First-principles data

Formula & Space group & Case & Theory & Remark & Result \\
\hline
otherwise H-covered Si(001)-2×1 & - & band of the antisymmetric Si-H stretch of SiH2 bonded to Cl and Si (one mode per cell) at the reacting site after the step SiH2Cl2(g) → SiH2Cl* + Cl* (at the two atoms of one dimer (bare Si and bare Si)), 2.4 nm² cell & r²SCAN+rVV10 & the product may have lower forms & harmonic wavenumber 2216 cm⁻¹; anharmonic wavenumber estimated from a Morse potential 2137 cm⁻¹; harmonic wavenumber after deuteration (H → D) 1602 cm⁻¹ \\
hydroxylated m-HfO$_{2}$(-111) with 2.3 terminal and 2.3 bridging OH groups per nm² & - & band of the torsion of OH bonded to Hf (mixed with the motion of the slab's own bonds; one mode per cell) at the reacting site before the step O-H* + Hf(OMe)4 → O-Hf(OMe)3* + MeOH, 1.3 nm² cell & PBEsol & such values missed their lab check in r2SCAN+rVV10; less sure, as it couples to atoms that were held & harmonic wavenumber 553 cm⁻¹ \\
clean Ge(001)-(2×1) surface & - & band of the Ge-H stretch of GeH bonded to three Ge (one mode per cell) at the reacting site after the step Si2H6(g) → Si2H5* + H* (at neighbouring atoms of two dimers in one row (bare Ge and bare Ge)), 2.6 nm² cell & PBEsol & the product may have lower forms & harmonic wavenumber 1959 cm⁻¹ \\
alpha-Al$_{2}$O$_{3}$ & R-3c, No. 167 & defect pair of C at the O position and La at the Al position, charge 0, C1 symmetry, local vibrational mode: the highest of 2 & r2SCAN & its lab check passed, but had no case like this & harmonic wavenumber 991 cm⁻¹; harmonic LVM frequency (defect carbon as ¹³C instead of ¹²C) 963 cm⁻¹ \\
pristine Ru(0001) & - & gain peak (mostly the symmetric C-H stretch of CH3 bonded to C) in the infrared difference spectrum (after less before, reacting groups only, field normal to the surface, 20 cm-1 line width) of the step EtSH → SEt* + H* (EtSH dissociates at a bond to H), 1.0 nm² cell & r²SCAN+rVV10 & such values missed their lab check in r2SCAN+rVV10; the product may have lower forms & harmonic wavenumber 3012 cm⁻¹ \\
α-cristobalite SiO2(101) with 4.9 NH2 per nm² & - & band of the antisymmetric Si-C stretch of CH3 bonded to Si (mixed with the rock of CH3 bonded to Si; motion of the slab's own bonds; the lower in wavenumber of 2 such; one mode per cell) at the reacting site after the step N-H* + SiMe3(NMe2) → N-SiMe3* + HNMe2, 1.6 nm² cell & PBEsol & such values missed their lab check in r2SCAN+rVV10; one of several forms of this termination; the product may have lower forms; less sure, as it couples to atoms that were held & harmonic wavenumber 667 cm⁻¹ \\
4H-SiC & - & defect pair of interstitial H and interstitial O, 4H polytype, charge -1, Cs symmetry, local vibrational mode: the highest of 4, mainly a stretch of Si-H & RPBE at r²SCAN's lattice & the structure may be metastable in r2SCAN & harmonic wavenumber 2083 cm⁻¹ \\
β-Si$_{3}$N$_{4}$ & - & Si self-interstitial, charge +3, Cs symmetry, local vibrational mode: the highest of 2 found about its light atoms, mostly of atoms other than the defect's Si, in a phonon gap & HSE06 at r²SCAN's lattice & its lab check passed, but had no case like this; further local modes may be missing; may lie within the host's longitudinal optical band & harmonic wavenumber 784 cm⁻¹ \\
Si$_{0.5}$Ge$_{0.5}$(100)-(2×1) with the single dangling bond of every dimer atom passivated by H & - & band of the Si-H stretch of SiH bonded to two Ge and Si (mixed with the Si-H stretch of SiH bonded to three Ge; 2 modes per cell) at the reacting site before the step Si-H* + Hf(NMe2)4 → Si-Hf(NMe2)3* + HNMe2, 1.2 nm² cell & rev-vdW-DF2 & one random arrangement of the alloy & intensity-weighted band center in the harmonic approximation 2080 cm⁻¹ \\
hafnon (HfSiO$_{4}$) & - & Si-on-Hf antisite, charge 0, Cs symmetry, local vibrational mode: the 4th highest of 4, mostly of atoms other than the defect's Si, in a phonon gap & r2SCAN & its lab check passed, but had no case like this; the structure may be metastable in r2SCAN; may lie within the host's longitudinal optical band & harmonic wavenumber 720 cm⁻¹; harmonic vibrational frequency with silicon-30 substituted for the defect's silicon-28 atom 719 cm⁻¹; ¹⁸O-labelled mode wavenumber in the harmonic approximation (label replacing one ¹⁶O at 1.74 Å from the Si of the defect) 702 cm⁻¹ \\
ordered Hf$_{0.5}$Zr$_{0.5}$O$_{2}$ & Pc, No. 7 & interstitial N, polar orthorhombic phase, Hf and Zr in alternate (001) planes, charge 0, at a 3-fold site of O, C1 symmetry, local vibrational mode: the only one, mainly a stretch of O-N & HSE06 at r²SCAN's lattice & its lab check passed, but had no case like this & harmonic wavenumber 1223 cm⁻¹ \\
pristine Cu(111) & - & gain peak (mostly the bend of CH bonded to two C; the lower in wavenumber of 2 such) in the infrared difference spectrum (after less before, reacting groups only, field normal to the surface, 20 cm-1 line width) of the step aniline → NHPh* + H* (aniline dissociates at a bond to H), 0.9 nm² cell & r²SCAN+rVV10 & such values missed their lab check in r2SCAN+rVV10; the product may have lower forms & harmonic wavenumber 1326 cm⁻¹ \\